Formula & Space group & System & Method & Remark & Result & expt. \\
\hline
Sr$_{19}$V$_{12}$O$_{49}$ & P3 & non-spin-polarized & DFT-r2SCAN & - & density ρ 3.86 g/cm3; cohesive energy 5.94 eV atom⁻¹ & - \\
LiFeCr$_2$O$_6$ & R3 & - & r2SCAN+U & - & V/N 9 A^3/atom & - \\
Ba$_2$LaSbO$_6$ & R$\bar{3}$ & - & DFT-HSE06 & - & ΔH$_f$ -2.7 eV atom⁻¹ & - \\
monoclinic yttrium niobate & - & - & DFT-HSE06 & - & theoretical direct gap E$_g$^dir 5.38 eV & optical gap 4.4 eV (luminescence excitation spectrum) \\
Ba$_2$Pt$_2$I & P6$_3$/mmc & - & r2SCAN+rVV10 & - & highest Drude plasma frequency along any direction 2.79 eV; ω$_p$,mid/ω$_p$,min 3.1 & - \\
CuZrTe$_2$ & P3m1 & - & DFT-r2SCAN & - & V/N 26 A^3/atom & - \\
Pr$_2$BiN & P4/nmm & - & r2SCAN+rVV10 & 4f moments left out & net magnetic moment μ 0.0 μB/atom & - \\
Hf6OsTe2 & P-62m & - & DFT-r2SCAN & - & V/N 21 A^3/atom & - \\
NaCaIn2Se4 & I-4m2 & - & r2SCAN+rVV10, from the optical spectrum & - & intraband plasma frequency 3.04 eV & - \\
ThTcAl & Imm2 & - & r2SCAN+rVV10 & - & density ρ 9.99 g/cm3; cohesive energy 5.96 eV atom⁻¹; density of states at the Fermi energy 0.789 per eV per atom & - \\
ordered In$_{0.5}$Ga$_{0.5}$Te & R3m & - & a calculation of effective masses (r2SCAN on HSE06+D3's structure, without spin-orbit coupling) & - & average effective mass of holes 0.21 mₑ; electron effective mass for density of states calculations 0.57 mₑ; electron effective mass in the lightest direction 0.24 mₑ; largest principal value of the conduction-band effective mass tensor 0.25 mₑ; splitting between the lowest and next conduction bands at the conduction band minimum 1.61 eV; density of states effective mass of holes m$_{dh}$ 0.39 mₑ & - \\
iridium trioxide & Cmcm & - & HSE06+D3 & - & density ρ 8.19 g/cm3 & - \\